crystal, symmetry, case, method, remark, result, measured
Ti4CN2O, P2/m, -, DFT (LDA), -, volume 9 Å³/atom, -
ScAlIn, F-43m, -, DFT-PBEsol, -, bulk modulus 65 GPa, -
In4NP2As, R3m, -, DFT-PBEsol, -, bulk modulus 70 GPa, -
Fe, Fm-3m, under 7.5 GPa, DFT-r2SCAN, doubtful, elastic constant C44 289.3 GPa; Poisson's ratio (Hill average) 0.261; longitudinal speed of sound in a polycrystal 8.014 km/s; transverse speed of sound in a polycrystal 4.555 km/s; elastic Debye temperature 706.6 K, "Fe (Im-3m) at ambient pressure: Poisson's ratio 0.291 (treated as isotropic solid), longitudinal speed of sound 5900 m/s, or 5.9 km/s (298 K), transverse speed of sound 3.25 km/s, Debye temperature 464 K (300 K, from elastic constants)"
γ-Mg2GeO4, -, +1.2% strain applied along the [001] axis, PET-OMAD-S (machine-learned potential), -, mean lattice thermal conductivity at 300 K 29.64 W/(m K); lattice thermal conductivity across the c axis at 300 K 30.31 W/(m K); lattice thermal conductivity along the c axis at 300 K 28.32 W/(m K); mean lattice thermal conductivity at 300 K with a single isotope of each element 30.92 W/(m K), -
KHI2, I4/mcm, -, DFT-PBEsol, -, elastic constant C13 5.63 GPa; elastic constant C33 12.82 GPa; elastic constant C44 3.88 GPa; Poisson's ratio (Hill average) 0.275; longitudinal speed of sound in a polycrystal 2.246 km/s; transverse speed of sound in a polycrystal 1.252 km/s, -
ordered In0.375Ga0.625As, R3m, -, DFT-HSE06, -, calculated band gap 0.6 eV, -
BeCdZn2S4, R3m, (0001) plane strained biaxially by +3%, DFT-r2SCAN, without LO-TO splitting, top optical phonon 601 cm-1, -
BaCa2MgO, P4/mmm, -, DFT (LDA), -, volume 26 Å³/atom, -
TiFeIrIn, F-43m, -, DFT-r2SCAN, -, volume 15 Å³/atom, -
CsLiWO4, I-4, -, DFT-HSE06, -, calculated band gap 6.2 eV, -
BeGa2SiN4, I-42m, lattice fixed to that of BeAl2SiN4, HSE06+BSE, -, refractive index at 589 nm with excitons 2.263, -
LaPdP, P-6m2, -, TPSS, -, energy of formation -1.3 eV/atom, -
MgSn3, I4/mmm, -, MS1, -, volume 25 Å³/atom, -
VAl, Cmmm, -, DFT-PBEsol, -, energy of formation -0.2 eV/atom, -
ordered SrMg0.5Zn0.5, P4/mmm, applied [100]–[001] shear of +2.25%, DFT-r2SCAN, -, density of states within about 0.2 eV of the Fermi level 0.753 states/eV per atom; mean Fermi velocity 4.511 10⁵ m/s; energy relative to the unstrained cell 1.221 meV/atom; shear stress 0.518 GPa, -